DFT results

1. O-covered Mo(110) (0.50 ML, threefold sites, 2×1), surface Mo atom (bonded to O and 10 Mo, and to Cl of the adsorbate; 1.1 Å below the adsorbate-free surface's top heavy atom; one of 5 alike) beside reacted MoCl5 (split into Cl4Mo (on Mo and O) and Cl (on Mo)), surface concentration Γ = 0.89 nm⁻²: r²SCAN on r²SCAN+rVV10 geometries (remark: other products may be lower) Bader atomic charge q(Mo) in the electronic ground state 0.43 e, Bader charge of Mo with the core hole (hole charge included) 0.00 e, difference between the highest and lowest initial-state Mo 3d5/2 shifts of like atoms 0.21 eV